Calculated properties

Au3Rb3Sb2 (R-3m, #166), uniaxial [0001] strain of -2.25%, laterally clamped by PBEsol+D3(BJ) → CBM effective mass 0.14 m_e
GaY2Sc3N6 (R3, #146) by PBEsol → cell volume per atom 14.1 Å³/atom
scandium tantalate (Pnc2, #30), uniaxial [001] strain of +1.6% by r2SCAN → E_strain 1.662 meV per atom, applied uniaxial stress (σ > 0 for tension) 2.856 GPa
In4AlBN6 (P3m1) by PBE → theoretical direct band gap 0.176 eV
WTiO5 (I4mm, #107) by PET-OMat-S (machine-learned potential) → cell volume per atom 18.0 Å³/atom
hcp titanium by EAM (force field) (remark: without LO-TO splitting) → highest phonon wavenumber at q = 0 (without LO–TO splitting) 317 cm⁻¹
CaLiN (Pnma, #62), -1% isotropic strain within the (001) plane by HSE06@PBE → theoretical direct band gap 2.571 eV
SnPbCs4Se6 (Cm, #8), +3% isotropic strain within the (001) plane by PBE → E_strain 3.860 meV per atom, mean biaxial stress (tension positive) 0.470 GPa